DFT results

Task: estimate the WC result for ordered Ta₁.₅Nb₁.₅Sb (R32) (superlattice period 1 + 1).
Answer: near-Fermi-level density of states (DOS, window half-width ≈ 0.4 eV) 0.537 states/eV per atom

Q: What does DFT-PBEsol give for RuTiSr₂O₆ (P4/mmm) (remark: doubtful)?
A: The near-Fermi-level density of states (DOS, window half-width ≈ 0.4 eV) is 0.348 states/eV per atom and the largest local magnetic moment (spin contribution) is 0.001 μ_B.